GGA-PBEsol predicts that HfGa2SrO6 (#155) has a mean electron mass of 0.44 electron masses.

GGA-PBEsol predicts that CuGaI4 (I-4) (+2.25% biaxial strain in the (001) plane, other dimensions held) (remark: doubtful) has a mean electron mass of 0.45 electron masses.

WC gives HfSi3O8 (#5) (uniaxial strain ε = +0.8% along [001]) a mean electron mass of 0.73 electron masses.

rev-vdW-DF2 predicts that ZnI2 (R-3m) has a mean electron mass of 0.37 electron masses.